{"formula": "BaF2 (110) on top of RuSb2 (110)", "xc": "r2SCAN+rVV10", "W_sep [J/m²]": 0.379, "shortest interatomic distance across the interface [Å]": 2.11, "interface dipole potential [eV]": -1.28}
{"formula": "TiW2C", "sg": "P4/nmm", "xc": "PBEsol", "crystal density [g/cm3]": 13.46, "D(EF) [per eV per atom]": 0.45}